DFT results

monoclinic HfO2 (P2_1/c), silicon–tungsten complex (Si(Hf)–W(Hf)), charge 0, spin 1, about C1 symmetry, nucleus: O with 1 W at 2.03 Å and 2 Hf at 2.03 to 2.12 Å, 2.03 Å from the atom with the most spin
functional: PBEsol on HSE06 geometries
¹⁷O hyperfine coupling (Axx + Ayy + Azz)/3: 2.82 MHz
electron–nuclear dipolar coupling constant T for ¹⁷O (A∥ = A_iso + 2T): -2.41 MHz
¹⁷O nuclear quadrupole coupling e²Qq/h: -2.74 MHz
spin-up minus spin-down electron count in the atom's Voronoi cell: 0.083 electrons

α-Al2O3 (R-3c), gallium–gallium complex (Ga(Al)–Ga(Al)), charge +1, spin 1/2, about C1 symmetry, nucleus: O with 4 Al at 1.89 to 2.08 Å, 2.42 Å from the atom with the most spin
functional: r²SCAN on HSE06 geometries
remark: in a test radical the isotropic part was over 25% off the all-electron value
¹⁷O hyperfine coupling (Axx + Ayy + Azz)/3: -39.1 MHz
electron–nuclear dipolar coupling constant T for ¹⁷O (A∥ = A_iso + 2T): -41.3 MHz